GeCl2Br2 (C2/c), P = 4.5 GPa / r2SCAN+D3(BJ) / calculated bandgap energy: 3.5 eV
AuCu3Sn4 (C2/m), -1.6% biaxial strain in the (100) plane / r2SCAN meta-GGA / lattice parameter a: 12.61 angstrom / b lattice parameter: 4.153 angstrom / c-axis lattice parameter: 7.139 angstrom / mass density: 9.269 g cm⁻³ / average nearest-neighbor distance ⟨dNN⟩: 2.609 angstrom / shortest Sn–neighbor distance in the first coordination shell: 2.640 angstrom
magnesium indium sulfide (P6_3mc), uniaxial [1-100] strain of -0.5% / SevenNet-l3i5+D3(BJ) (machine-learned potential) / strain energy: 0.082 meV atom⁻¹ / uniaxial stress (tension positive): -0.232 GPa
FeTi2Si2 (P4/mbm), +1.5% biaxial strain parallel to (100) / r2SCAN meta-GGA (remark: doubtful) / strain energy: 4.286 meV atom⁻¹ / mean in-plane stress σ∥ (positive = tensile): 3.703 GPa